At the r2SCAN meta-GGA level, B_{Zr} in HfZrO4 (space group #2) (an ordered alloy) shows a number of unpaired electrons (q = +3) of 0.0, a number of unpaired electrons (q = 0) of 1 and a number of unpaired electrons (q = -1) of 0.0.